First-principles data

| compound | space group | system | functional | lowest zone-center optical phonon frequency (negative if imaginary) [cm⁻¹] |
|---|---|---|---|---|
| FeSi | P213, No. 198 | lattice parameters set to RuSi values | PET-OMat-S (machine-learned potential) | 157.7 |